Simulation summary

A 2D sheet of ordered HfNI₀.₅Br₀.₅ (2L, parallel, top-layer I over bottom-layer Hf) was studied in r2SCAN+rVV10 (remark: doubtful), where its electron affinity equals 4.80 eV.